Simulation summary

formula	case	functional	remark	index of refraction n for 589 nm light
Th3P4-type Th3As4	As-site Sn, 1 of 16 replaced	TASK	doubtful	3.899